Within r2SCAN, monoclinic Ta2NiAs (P21/m, No. 11) is found to have a shear modulus μ of 101 GPa and a Young's modulus of 263 GPa.
MgV2O4 (I41/a) was studied in r2SCAN+U, where its shear modulus μ equals 71 GPa and its Young's modulus equals 187 GPa.
Sr3Ir2O9 (R-3c) was studied in r2SCAN, where its shear modulus μ equals 20 GPa and its Young's modulus equals 55 GPa.
orthorhombic SnGeO4 (Cmmm, No. 65) was studied in r2SCAN+rVV10, where its shear modulus μ equals 118 GPa and its Young's modulus equals 303 GPa.
Within r2SCAN+rVV10, cubic Hg3BeTe4 (P-43m, No. 215) is found to have a shear modulus μ of 17 GPa and a Young's modulus of 46 GPa.
monoclinic Sc2Zr (C2/m, No. 12) was studied in r2SCAN, where its shear modulus μ equals 42 GPa and its Young's modulus equals 104 GPa.
Sr8Al11NbO24Se2 (P-4) was studied in r2SCAN, where its shear modulus μ equals 34 GPa and its Young's modulus equals 90 GPa.
Within r2SCAN, cubic NaBa4B3N6 (Im-3m, No. 229) is found to have a shear modulus μ of 32 GPa and a Young's modulus of 83 GPa.
Within r2SCAN, RuRh2 (I4/mmm) is found to have a shear modulus μ of 184 GPa and a Young's modulus of 457 GPa.
monoclinic ZrTe3 (P21/m, No. 11) was studied in r2SCAN+rVV10, where its shear modulus μ equals 19 GPa and its Young's modulus equals 47 GPa.
Within r2SCAN+D4, triclinic Bi(N3)3 (P-1, No. 2) is found to have a shear modulus μ of 13 GPa and a Young's modulus of 34 GPa.
SrAuIn (Pnma) was studied in PBEsol, where its shear modulus μ equals 21 GPa and its Young's modulus equals 57 GPa.
hexagonal Zr7Rh3 (P63mc, No. 186) was studied in r2SCAN, where its shear modulus μ equals 33 GPa and its Young's modulus equals 89 GPa.
monoclinic Sr2SiTe2Se2 (P21/m, No. 11) was studied in r2SCAN+rVV10, where its shear modulus μ equals 18 GPa and its Young's modulus equals 47 GPa.
triclinic Cu2Mg(PO4)2 (P1, No. 1) was studied in r2SCAN+U+rVV10, where its shear modulus μ equals 52 GPa and its Young's modulus equals 132 GPa.
Within r2SCAN+rVV10, RhNb9S20 (P-1) is found to have a shear modulus μ of 30 GPa and a Young's modulus of 72 GPa.